DFT results

When an N atom (in CH5GaN; bonded to 2 H and Ga; accepting an H bond from O) of the adsorbed product of the step O-GaMe2* + NH3 → O-GaMe(NH2)* + CH4 (earlier: GaMe3 binds at O-H and loses Me as CH4) on α-cristobalite SiO2(101) with 4.9 single silanols per nm² (coverage 0.61 per nm²) is calculated with r2SCAN+rVV10 (remark: the product may have lower forms), the shortest N-H bond distance is 1.01 Å, the maximum N–H bond length is 1.02 Å, the d(N–Ga) is 1.89 Å, the r(H···A) as hydrogen-bond acceptor from O–H is 1.62 Å and the height above the topmost non-hydrogen atom of the adsorbate-free surface is 1.1 Å.
We ran r2SCAN+rVV10 on a surface N atom (bonded to 2 H and Si, and to Si of the adsorbate; level with the adsorbate-free surface's top heavy atom) beside intact adsorbed SiCl4 on Si(100)-(2×1) with every dimer capped by one NH₂ and one H, the NH₂ groups aligned on one side of the row (coverage 0.85 per nm²) and found that its shortest N-H bond distance is 1.02 Å, its maximum N–H bond length is 1.03 Å, its d(N–Si) is 1.86 Å and its N(surface)-Si(adsorbate) bond distance is 1.99 Å.
We ran r2SCAN+rVV10 on an N atom (in NH3, which has no bond to the surface; bonded to 3 H; accepting an H bond from N, donating an H bond to N) of reacted NH2 (turned into NH3 (with H from the slab, with no bond to the surface)) on NH/TiN(111) (1 ML, bulk-continuation N sites) (coverage 1.08 per nm²) (remark: an idealized termination; other products may be lower) and found that its shortest N-H bond distance is 1.01 Å, its maximum N–H bond length is 1.03 Å, its r(H···A) as hydrogen-bond acceptor from N–H is 2.33 Å, its d(H···N) of the donated H-bond is 2.08 Å and its height above the topmost non-hydrogen atom of the adsorbate-free surface is 2.7 Å.